Formula  System  Method  Remark  Result
reaction MoCl₅* + Al* → MoCl₄* + AlCl* on the Mo(111) surface  -  RPBE//rev-vdW-DF2  this method puts whole depositions too far uphill  reaction energy (each species adsorbed separately) -0.47 eV
amorphous SiO2 with 4.1 OH per nm²  reaction O-H* + SiMe3Cl → O-SiMe3* + HCl (SiMe3Cl = chlorotrimethylsilane), 1.45 nm² cell  HSE06-D3(BJ)//r2SCAN+rVV10  not checked against measurements; one patch of a glass that a learned potential made; the slab has a lower form  reaction energy (from the separated reactants to the adsorbed products) -0.66 eV; reaction energy (from the separated reactants to the separated products) -0.32 eV; desorption energy of the gaseous product 0.34 eV
clean Ru(0001)  reaction HBpin → C6H12BO2* + H* (by C-H scission; HBpin = pinacolborane), cell footprint 1.01 nm²  optB88-vdW//r2SCAN+rVV10  not checked against measurements; other bonds change too  reaction energy (from the separated reactants to the adsorbed products, with the surface annealed) -1.70 eV
reaction Rh(C2H4)(Cp)* → Rh(C2H4)* + (Cp)* on Al/Rh-terminated RhAl(110)  -  rev-vdW-DF2  this method puts whole depositions too far uphill  reaction energy (each species adsorbed separately) 0.07 eV
clean Cu(111)  reaction HfCp(NMe2)3 → C11H22HfN3* + H* (by C-H scission; HfCp(NMe2)3 = (cyclopentadienyl)tris(dimethylamido)hafnium) at a full inhibitor layer of 1,2,4-triazole (bound by triazole → C2H2N3* + ½ H2; 5.4 per nm²), cell footprint 1.48 nm²  optB88-vdW//r2SCAN+rVV10  not checked against measurements; the inhibitors move aside, over an unknown barrier  reaction energy (from the separated reactants to the adsorbed products) -1.61 eV
surface reaction HCOO_ads → HCO_ads + O_ads on single-crystal Ir(111)  -  rev-vdW-DF2  not checked against measurements  reaction energy (each species adsorbed separately) 0.47 eV